Pca2_1 Hf0.5Zr0.5O2(001) ferroelectric capacitor with RuAl(110) top and bottom electrodes in short circuit, 8 cation planes thick, ordered alloy, CsCl-type RuAl strained to fit the film, abrupt single-domain model, polarization counted from cubic fluorite, with 1/2 N added for each outermost cation at its top interface, at the bottom electrode; RPBE on r2SCAN+rVV10 geometries (remark: the same calculation in r2SCAN+rVV10 missed its lab check; includes any change in the interface's bonding); electron barrier change ΔΦ_n upon polarization switching (away from the electrode minus toward it) -0.09 eV
a-Al2O3 with F (reconstructed), one impact of a neutral 25 eV Ar atom, incident along the normal, aimed at a point 0.1 Å from the middle of the widest gap between the top atoms, trajectory axis 0.39 Å from Al sitting 1.4 Å below the top and 1.55 Å from O sitting 0.9 Å below the top, slab temperature 0 K, depth below the host's uppermost atom (above it counts as negative); r2SCAN molecular dynamics (remark: one trajectory, not a mean; a learned potential made the glass); E_k(slab) after 55.5 fs 9.16 eV; E_k(slab) after 76.1 fs 7.75 eV; E_k(slab) after 118.1 fs 8.07 eV; E_k(slab) after 138.3 fs 9.78 eV; E_k(slab) after 158 fs 9.56 eV; E_k(slab) after 199.7 fs 8.20 eV
β-silicon nitride, Si_{N}–H_{i} complex, on N bonded to 3 Si at 1.74 Å on average, magnetization 0 μB per cell at charge +2 and 1 μB per cell at charge +1, not the lowest-energy form at charge +2; r²SCAN (remark: one charge is never the lowest (negative U); the pair isn't bound at some charges; such values missed their lab check); Franck–Condon energy E_FC in final charge state +2, from the ground-state geometry of initial charge state +1 1.24 eV; S (q = +2, from the q = +1 geometry) 27; effective harmonic phonon energy of the q = +2 potential energy curve in the +2/+1 configuration coordinate diagram 41 meV; Franck–Condon energy E_FC in final charge state +1, from the ground-state geometry of initial charge state +2 1.63 eV; S (q = +1, from the q = +2 geometry) 38; effective harmonic phonon energy of the q = +1 potential energy curve in the +2/+1 configuration coordinate diagram 39 meV
adsorbed SiH3SiH2 on the Ni-terminated δ-phase Ni2Si(100) slab (lattice parameters b < a < c) with a preadsorbed CH2CHCH2 coverage of 2.9 nm⁻², 1.05 nm² surface supercell; rev-vdW-DF2 (remark: this method missed its lab check on clean surfaces; the layer rearranges into a higher form than its reference, and a lower one may exist; an adsorbate has partly split); formation energy referenced to gas-phase SiH4 and H2 -1.64 eV
α-cristobalite SiO2(101) surface with 4.9 single silanol groups per nm², band of the Hf-O stretch of OH bonded to Hf (mixed with the Hf-O stretch of O bonded to Hf and Si; the lower in wavenumber of 2 such; one mode per cell) at the reacting site after the step Hf-O-H* + SiH(NMe2)3 → Hf-O-SiH(NMe2)2* + HNMe2 (earlier: HfCl4 binds at O-H and loses Cl as HCl, then H2O replaces the grafted group's Cl with OH, releasing HCl (three times)), 1.6 nm² supercell; r2SCAN+rVV10 (remark: the product may have lower forms; less sure, as it couples to atoms that were held); relative contribution of the named vibration to the band 66 %
H at an interstitial site in amorphous In-Nb oxide (In:Nb = 5:1 at. ratio), charge state -1, H–In bond lengths 1.91, 1.91 and 2.10 Å, nearest H–O distance 2.27 Å; r²SCAN (remark: a learned potential made the glass; this method's wavenumbers just missed their lab check); wavenumber of the stiffest harmonic H mode 1557 cm⁻¹; H Bader charge -0.47 e
the aqueous oxidation of the Si-Si bond of SiH2-Si on an edge of a ten-atom cage cut from silicon and capped with H, as on a (100) face (a cluster model of silicon) by peracetic acid with HF, 3 further explicit waters, etchant at 1 mol/L, its parts already together, multistep oxidation; ωB97M-V/C-PCM//B3LYP-D4 (remark: this method missed its lab check); free energy of the pre-reaction complex with respect to the isolated reactants at 25 °C 35.3 kJ mol⁻¹; Gibbs free energy of the first transition state (Si-O bond formation) relative to the separated reactants at 25 °C 129.4 kJ mol⁻¹; ΔG_IM relative to the sum of the isolated reactants (adduct intermediate, T = 25 °C) 112.8 kJ mol⁻¹; TS2 free energy at 25 °C referenced to infinitely separated reactants (Si-O bond making, Si-Si and O-O bond breaking) 133.3 kJ mol⁻¹; product-complex free energy at 25 °C, referenced to the free reactants -440.1 kJ mol⁻¹
clean Ta(110) surface, Cl atom (bonded to 4 Ta of the surface) of reacted WCl5 (split into ClW (on Ta) and 4 × Cl (on Ta)), θ = 0.81 nm⁻²; r2SCAN on r2SCAN+rVV10 geometries (remark: other products may be lower); initial-state Bader charge of Cl (no core hole) -0.71 e; Bader atomic charge q(Cl) in the core-hole final state, hole charge counted -0.16 e; increase in the adsorbate's Bader electron population with the core hole (an overestimate of the charge transfer) 0.49